Task: estimate the r2SCAN+rVV10 result for Rb2MnZr3S8 (space group R3m, no. 160).
Answer: Rb 4p PDOS per atom integrated over occupied states 6.0, centroid of the occupied Rb 4p PDOS (E_VBM = 0) -11.26 eV, Mn 3d PDOS per atom integrated over occupied states 5.3, centroid of the occupied Mn 3d PDOS (E_VBM = 0) -2.62 eV, Zr 4d PDOS per atom integrated over occupied states 2.6 and S 3p PDOS per atom integrated over occupied states 4.8

Task: estimate the r2SCAN result for La4NiAg3 (space group P4/mmm).
Answer: Ag 4d PDOS per atom integrated over occupied states 9.7 and mean energy of the filled silver 4d states measured from the Fermi level -5.10 eV

Task: estimate the r2SCAN result for LuRuB2 (space group Pnma, no. 62).
Answer: B 2p PDOS per atom integrated over occupied states 2.5 and mean energy of the filled boron 2p states measured from the Fermi level -4.17 eV

Task: estimate the r2SCAN result for Cs2CaPd3F12 (space group R-3m).
Answer: Cs 5p PDOS per atom integrated over occupied states 6.0, mean energy of the filled cesium 5p states measured from the Fermi level -7.45 eV, Pd 4d PDOS per atom integrated over occupied states 8.0, mean energy of the filled palladium 4d states measured from the Fermi level -3.09 eV, F 2p PDOS per atom integrated over occupied states 5.6 and mean energy of the filled fluorine 2p states measured from the Fermi level -4.49 eV

Task: estimate the r2SCAN result for La2PoO2 (space group I4/mmm, no. 139).
Answer: La 5d PDOS per atom integrated over occupied states 1.3, centroid of the occupied La 5d PDOS (E_VBM = 0) -3.55 eV, La 4f PDOS per atom integrated over occupied states 0.2, centroid of the occupied La 4f PDOS (E_VBM = 0) -2.87 eV, Po 6p PDOS per atom integrated over occupied states 4.6 and centroid of the occupied Po 6p PDOS (E_VBM = 0) -1.58 eV

Task: estimate the r2SCAN result for cesium hexafluoroosmate(V) (space group R-3m, no. 166).
Answer: Cs 5p PDOS per atom integrated over occupied states 6.0, centroid of the occupied Cs 5p PDOS (E_VBM = 0) -5.47 eV, Os 5d PDOS per atom integrated over occupied states 5.0, centroid of the occupied Os 5d PDOS (E_VBM = 0) -4.25 eV, F 2p PDOS per atom integrated over occupied states 5.5 and centroid of the occupied F 2p PDOS (E_VBM = 0) -3.83 eV

Q: What does r2SCAN give for Na2SnH2F8 (space group C2/m, no. 12)?
A: The Sn 5s PDOS per atom integrated over occupied states is 0.5, the centroid of the occupied Sn 5s PDOS (E_VBM = 0) is -5.04 eV, the Sn 5p PDOS per atom integrated over occupied states is 0.7, the centroid of the occupied Sn 5p PDOS (E_VBM = 0) is -2.65 eV, the H 1s PDOS per atom integrated over occupied states is 0.3 and the centroid of the occupied H 1s PDOS (E_VBM = 0) is -5.11 eV.

Task: estimate the r2SCAN+rVV10 result for RbLiSnSb2 (space group I-4m2, no. 119).
Answer: Rb 4p PDOS per atom integrated over occupied states 6.0, mean energy of the filled rubidium 4p states measured from the Fermi level -11.98 eV, Sn 5s PDOS per atom integrated over occupied states 1.4, mean energy of the filled tin 5s states measured from the Fermi level -7.92 eV, Sn 5p PDOS per atom integrated over occupied states 2.6 and Sb 5s PDOS per atom integrated over occupied states 1.7

Q: What does r2SCAN give for Ba3Sr3ZnIn2 (space group P-62m, no. 189)?
A: The In 5p PDOS per atom integrated over occupied states is 3.3 and the mean energy of the filled indium 5p states measured from the Fermi level is -0.85 eV.

Q: What does r2SCAN give for CaIr6Si4 (space group P-6m2)?
A: The Ir 5d PDOS per atom integrated over occupied states is 8.1, the mean energy of the filled iridium 5d states measured from the Fermi level is -3.41 eV, the Si 3p PDOS per atom integrated over occupied states is 2.8 and the mean energy of the filled silicon 3p states measured from the Fermi level is -4.86 eV.

Task: estimate the r2SCAN+rVV10 result for BaYAuSe2S (space group Cmcm, no. 63).
Answer: Ba 5p PDOS per atom integrated over occupied states 6.0, centroid of the occupied Ba 5p PDOS (E_VBM = 0) -12.96 eV, Y 4d PDOS per atom integrated over occupied states 1.9, Au 5d PDOS per atom integrated over occupied states 9.6, centroid of the occupied Au 5d PDOS (E_VBM = 0) -3.91 eV and Se 4p PDOS per atom integrated over occupied states 4.9

Task: estimate the r2SCAN+rVV10 result for CsCu2AtCl2 (space group P21/m).
Answer: Cl 3p PDOS per atom integrated over occupied states 5.7 and centroid of the occupied Cl 3p PDOS (E_VBM = 0) -3.56 eV

Task: estimate the r2SCAN+rVV10 result for alpha-tin(II) sulfide (space group Pnma, no. 62).
Answer: Sn 5s PDOS per atom integrated over occupied states 1.8, centroid of the occupied Sn 5s PDOS (E_VBM = 0) -5.95 eV, Sn 5p PDOS per atom integrated over occupied states 1.8, S 3p PDOS per atom integrated over occupied states 4.6 and centroid of the occupied S 3p PDOS (E_VBM = 0) -3.47 eV

Task: estimate the r2SCAN result for AcCuTh2N4 (space group Cmcm, no. 63).
Answer: Th 6d PDOS per atom integrated over occupied states 1.8, centroid of the occupied Th 6d PDOS (E_VBM = 0) -2.49 eV, Th 5f PDOS per atom integrated over occupied states 0.7, centroid of the occupied Th 5f PDOS (E_VBM = 0) -1.50 eV, N 2p PDOS per atom integrated over occupied states 4.0 and centroid of the occupied N 2p PDOS (E_VBM = 0) -1.99 eV

Q: What does r2SCAN give for Fe9ZnGe2 (space group I4/mmm, no. 139)?
A: The Ge 4p PDOS per atom integrated over occupied states is 3.4 and the mean energy of the filled germanium 4p states measured from the Fermi level is -4.62 eV.

Task: estimate the r2SCAN result for BaNi9As5 (space group P6_3/mmc, no. 194).
Answer: As 4p PDOS per atom integrated over occupied states 3.9 and mean energy of the filled arsenic 4p states measured from the Fermi level -4.73 eV

Q: What does r2SCAN give for Ba2Ta2O7 (space group C2/m, no. 12)?
A: The Ba 5p PDOS per atom integrated over occupied states is 6.0, the centroid of the occupied Ba 5p PDOS (E_VBM = 0) is -9.66 eV, the Ta 5d PDOS per atom integrated over occupied states is 2.5, the centroid of the occupied Ta 5d PDOS (E_VBM = 0) is -2.46 eV, the O 2p PDOS per atom integrated over occupied states is 5.0 and the centroid of the occupied O 2p PDOS (E_VBM = 0) is -1.44 eV.

Q: What does r2SCAN give for FeTh2S5 (space group C2/c, no. 15)?
A: The Fe 3d PDOS per atom integrated over occupied states is 6.3, the centroid of the occupied Fe 3d PDOS (E_VBM = 0) is -3.17 eV, the Th 6d PDOS per atom integrated over occupied states is 2.2, the Th 5f PDOS per atom integrated over occupied states is 0.6, the centroid of the occupied Th 5f PDOS (E_VBM = 0) is -2.35 eV and the S 3p PDOS per atom integrated over occupied states is 4.6.

Task: estimate the r2SCAN result for CdMnPa2O8 (space group C2, no. 5).
Answer: Cd 4d PDOS per atom integrated over occupied states 9.9, centroid of the occupied Cd 4d PDOS (E_VBM = 0) -6.49 eV, Mn 3d PDOS per atom integrated over occupied states 4.8, centroid of the occupied Mn 3d PDOS (E_VBM = 0) -3.01 eV, Pa 6d PDOS per atom integrated over occupied states 1.5 and centroid of the occupied Pa 6d PDOS (E_VBM = 0) -3.65 eV

Task: estimate the r2SCAN result for Na5Al3F14 (space group P4/mnc).
Answer: Al 3p PDOS per atom integrated over occupied states 0.5, centroid of the occupied Al 3p PDOS (E_VBM = 0) -3.37 eV, F 2p PDOS per atom integrated over occupied states 5.7 and centroid of the occupied F 2p PDOS (E_VBM = 0) -1.72 eV

Q: What does r2SCAN give for Sr3Ga2Si3 (space group Cmcm, no. 63)?
A: The Ga 4s PDOS per atom integrated over occupied states is 1.2, the mean energy of the filled gallium 4s states measured from the Fermi level is -7.21 eV, the Ga 4p PDOS per atom integrated over occupied states is 2.7, the mean energy of the filled gallium 4p states measured from the Fermi level is -2.91 eV, the Si 3p PDOS per atom integrated over occupied states is 3.3 and the mean energy of the filled silicon 3p states measured from the Fermi level is -2.88 eV.

Task: estimate the r2SCAN result for La2Pd15Ag2 (space group R-3m, no. 166).
Answer: La 5d PDOS per atom integrated over occupied states 1.8, mean energy of the filled lanthanum 5d states measured from the Fermi level -2.69 eV, La 4f PDOS per atom integrated over occupied states 0.2, mean energy of the filled lanthanum 4f states measured from the Fermi level -1.99 eV, Pd 4d PDOS per atom integrated over occupied states 9.3 and mean energy of the filled palladium 4d states measured from the Fermi level -2.52 eV

Q: What does r2SCAN give for L21 Ru2CrGe?
A: The Ge 4p PDOS per atom integrated over occupied states is 2.8 and the centroid of the occupied Ge 4p PDOS (E_VBM = 0) is -5.01 eV.

Task: estimate the r2SCAN+rVV10 result for C11H14ClNO (space group P-1).
Answer: N 2p PDOS per atom integrated over occupied states 3.8, centroid of the occupied N 2p PDOS (E_VBM = 0) -4.86 eV, Cl 3p PDOS per atom integrated over occupied states 5.1 and centroid of the occupied Cl 3p PDOS (E_VBM = 0) -2.95 eV

Q: What does r2SCAN+rVV10 give for K2AuH (space group Cmcm, no. 63)?
A: The K 3p PDOS per atom integrated over occupied states is 6.0, the centroid of the occupied K 3p PDOS (E_VBM = 0) is -14.31 eV, the Au 5d PDOS per atom integrated over occupied states is 9.9, the centroid of the occupied Au 5d PDOS (E_VBM = 0) is -3.08 eV, the H 1s PDOS per atom integrated over occupied states is 1.6 and the centroid of the occupied H 1s PDOS (E_VBM = 0) is -1.75 eV.

Task: estimate the r2SCAN+rVV10 result for AgGaTeSe (space group I212121).
Answer: Ag 4d PDOS per atom integrated over occupied states 9.9, centroid of the occupied Ag 4d PDOS (E_VBM = 0) -3.60 eV, Ga 4s PDOS per atom integrated over occupied states 1.1, centroid of the occupied Ga 4s PDOS (E_VBM = 0) -7.33 eV, Ga 4p PDOS per atom integrated over occupied states 1.8 and Te 5s PDOS per atom integrated over occupied states 1.7

Q: What does r2SCAN give for CuAg14Ge (space group Amm2, no. 38)?
A: The Cu 3d PDOS per atom integrated over occupied states is 9.8, the mean energy of the filled copper 3d states measured from the Fermi level is -2.46 eV, the Ag 4d PDOS per atom integrated over occupied states is 9.9, the mean energy of the filled silver 4d states measured from the Fermi level is -4.85 eV, the Ge 4s PDOS per atom integrated over occupied states is 1.7 and the mean energy of the filled germanium 4s states measured from the Fermi level is -8.34 eV.

Task: estimate the r2SCAN+U result for Rb4NpO5 (space group I4, no. 79).
Answer: Rb 4p PDOS per atom integrated over occupied states 5.9, centroid of the occupied Rb 4p PDOS (E_VBM = 0) -9.96 eV, Np 6d PDOS per atom integrated over occupied states 1.8, centroid of the occupied Np 6d PDOS (E_VBM = 0) -2.54 eV, Np 5f PDOS per atom integrated over occupied states 3.6 and centroid of the occupied Np 5f PDOS (E_VBM = 0) -1.15 eV

Q: What does r2SCAN+rVV10 give for C8H8N2OS (space group P-1, no. 2)?
A: The N 2p PDOS per atom integrated over occupied states is 3.3, the centroid of the occupied N 2p PDOS (E_VBM = 0) is -6.57 eV, the S 3p PDOS per atom integrated over occupied states is 4.4 and the centroid of the occupied S 3p PDOS (E_VBM = 0) is -1.96 eV.

Task: estimate the r2SCAN result for VCoGa (space group P-62m, no. 189).
Answer: Ga 4p PDOS per atom integrated over occupied states 2.6 and mean energy of the filled gallium 4p states measured from the Fermi level -3.88 eV

Q: What does r2SCAN give for La2MgIrO6 (space group R-3, no. 148)?
A: The La 5d PDOS per atom integrated over occupied states is 1.2, the mean energy of the filled lanthanum 5d states measured from the Fermi level is -4.30 eV, the La 4f PDOS per atom integrated over occupied states is 0.2, the mean energy of the filled lanthanum 4f states measured from the Fermi level is -3.27 eV, the Ir 5d PDOS per atom integrated over occupied states is 6.6 and the mean energy of the filled iridium 5d states measured from the Fermi level is -3.68 eV.

Task: estimate the r2SCAN result for Ag4SbSe (space group P4/mmm, no. 123).
Answer: Se 4p PDOS per atom integrated over occupied states 4.9 and mean energy of the filled selenium 4p states measured from the Fermi level -3.46 eV